Computed values

[DFT (PBEsol)] rhombohedral Sc2AlSe [R3m, No. 160]: volume = 20.7 Å³/atom
[r2SCAN+D3(BJ)-ATM] triclinic C4H6N4O3Se2 [P-1, No. 2], (100) plane strained biaxially by -2.4%: volume = 11.0 Å³/atom
[DFT (PBEsol)] BaYFe2O5 [P4/mmm] (remark: not the ground state): near-Fermi-level density of states (DOS, window half-width ≈ 0.2 eV) = 0.394 states/eV per atom, electron spin polarization in an energy window around EF = -36.15 %, maximum local spin moment = 2.889 Bohr magnetons
[PET-MAD-S 1.6+D3(BJ) (machine-learned potential)] Fr3HF2 [P-3m1]: lowest zone-centre optic mode frequency (negative when imaginary) = 30.72 1/cm
[SevenNet-0 (machine-learned potential)] trigonal RbLiRhF6 [P312, No. 149] (remark: without LO-TO splitting): maximum zone-center phonon frequency (no LO-TO splitting) = 556 1/cm
[DFT (r2SCAN)] tetragonal VRuPd2 [P4/mmm, No. 123]: near-Fermi-level density of states (DOS, window half-width ≈ 0.2 eV) = 0.844 states/eV per atom, ⟨vF⟩ = 3.130 10⁵ m/s, G_Hill = 119.2 GPa, Young's modulus (Voigt–Reuss–Hill average) = 307.4 GPa, stiffness matrix element C11 = 348.7 GPa, stiffness matrix element C12 = 209.2 GPa
[WC] tetragonal Li2BaNb2O7 [I4/mmm, No. 139]: formation energy per atom = -2.84 eV per atom
[CHGNet 0.3.0 (machine-learned potential)] cubic Sr2UNiO6 [Fm-3m, No. 225] (remark: without LO-TO splitting): maximum zone-center phonon frequency (no LO-TO splitting) = 748 1/cm
[DFT (PBEsol)] trigonal TaMo2Si2C5 [P3m1, No. 156]: volume = 11.9 Å³/atom
[DFT (PBEsol)] monoclinic Li2Ga2S3Te [C2, No. 5]: elastic Debye temperature θD = 274.5 K
[vdW-DF3-opt1] trigonal Pb2Cd3SnS6 [P3m1, No. 156], keeping the Pb2Cd3SnSe6 lattice (remark: doubtful: a control may not isolate what it is meant to, or may not be quite as described): computed band gap = 0.70 eV
[HSE06+D3] monoclinic ordered Al0.5Ga0.5Te [Cm, No. 8], (001) plane strained biaxially by -1.5%: longest Ga–neighbour distance in the first coordination sphere = 2.681 Å, lattice strain Δd/d0 of the (001) planes = 0.764 %